First-principles data

| Crystal | Space group | System | Theory | Remark | Result |
|---|---|---|---|---|---|
| cubic Cr1 H6 Sc2 | Fm-3m | Mn on the Cr site (MnCr), sublattice concentration 1/4 | r2SCAN meta-GGA | doubtful: the moment doesn't fit the electron count, so bands are partly filled on this k-mesh | net magnetic moment of the simulation cell (spin only) 0.556 μB; highest spin moment of any atom 0.055 μB |
| SnSb2Te4 | R-3m | V substituting for Sb, 1 in 8 | r²SCAN+rVV10 | doubtful | net magnetic moment of the simulation cell (spin only) 2 μB |
| monoclinic F1 O4 V1 Zr1 | C2/m | Hf on the vanadium site (Hf<sub>V</sub>), sublattice concentration 1/4 | r2SCAN meta-GGA | - | net magnetic moment of the simulation cell (spin only) 1 μB; highest spin moment of any atom 0.404 μB |
| RbAmCO5 | P63/mmc | Zr substituting for Am, 16.7% Zr | DFT (PBEsol) | - | net magnetic moment of the simulation cell (spin only) 19 μB; highest spin moment of any atom 3.208 μB |
| HfPtSi | Pnma | Fe substituting for Si, 1 in 8 | r2SCAN meta-GGA | doubtful: the moment doesn't fit the electron count, so bands are partly filled on this k-mesh | net magnetic moment of the simulation cell (spin only) 2.121 μB; highest spin moment of any atom 2.539 μB |
| trigonal Cs1 F6 La1 Pb1 | P3 | neutral F vacancy (VF) (8-fold site), supercell of 27 atoms | r2SCAN meta-GGA | - | net magnetic moment of the simulation cell (spin only) 1 μB; highest spin moment of any atom 0.119 μB |
| chalcopyrite MgSiAs<sub>2</sub> | - | Rh on the Mg site (RhMg), sublattice concentration 1/16 | DFT (PBEsol) | - | net magnetic moment of the simulation cell (spin only) 1 μB; highest spin moment of any atom 0.346 μB |
| cubic H6 Li1 Na2 Rh1 | Fm-3m | Mg on the Li site (MgLi), sublattice concentration 1/4 | DFT-LDA | doubtful | net magnetic moment of the simulation cell (spin only) 0.436 μB; highest spin moment of any atom 0.057 μB |
| cubic C3 Sc4 | I-43d | As on the C site (AsC), sublattice concentration 1/12 | DFT-LDA | doubtful | net magnetic moment of the simulation cell (spin only) 0.000 μB; highest spin moment of any atom 0.000 μB |
| Ba2In2O5 | P4/mmm | Cd substituting for In, 1 in 8 | TASK | doubtful: the moment doesn't fit the electron count, so bands are partly filled on this k-mesh | net magnetic moment of the simulation cell (spin only) 0.557 μB; highest spin moment of any atom 0.074 μB |
| rhombohedral C1 Fe3 Mg1 | R-3m | P on the C site (PC), sublattice concentration 1/7 | HSE06 hybrid DFT | - | net magnetic moment of the simulation cell (spin only) 54.28 μB; highest spin moment of any atom 2.734 μB |
| hexagonal La<sub>2</sub>O<sub>3</sub> | - | Ti on the La site (TiLa), sublattice concentration 1/18 | PBEsol+U | - | net magnetic moment of the simulation cell (spin only) 1 μB |
| tetragonal Cl5 Rb1 Sn2 | I4/mcm | Ga on the Sn site (GaSn), doped with 25% gallium | mBEEF | - | net magnetic moment of the simulation cell (spin only) 0.999 μB; highest spin moment of any atom 0.417 μB |
| tetragonal Al1 B1 Li2 S4 | I-4 | Si on the B site (SiB), sublattice concentration 1/8 | SCAN+rVV10 | doubtful: the moment doesn't fit the electron count, so bands are partly filled on this k-mesh | net magnetic moment of the simulation cell (spin only) 0.749 μB; highest spin moment of any atom 0.153 μB |
| Cu3VS2Te2 | Cmm2 | neutral Cu-on-S antisite, 32-atom cell | r2SCAN meta-GGA | - | net magnetic moment of the simulation cell (spin only) 1 μB; highest spin moment of any atom 0.890 μB |
| Cu3Au-type MnNi<sub>3</sub> | - | Sc on the Ni site (ScNi), sublattice concentration 1/24 | BEEF-vdW | doubtful | net magnetic moment of the simulation cell (spin only) 37.13 μB |